C-type Y2O3, (Ge_Y–H_i) defect complex, charge +1, spin 1/2, on the Y site with 6 O at a mean 2.28 Å, about C1 symmetry, nucleus: Ge with 3 O at 1.81 to 1.85 Å, part of the defect and with the most spin / r²SCAN on HSE06 geometries (remark: this charge is never the stable one; the isotropic part lacks core polarization) / isotropic ⁷³Ge hyperfine coupling a -586 MHz / axial ⁷³Ge hyperfine coupling b (A∥ = a + 2b) -17.4 MHz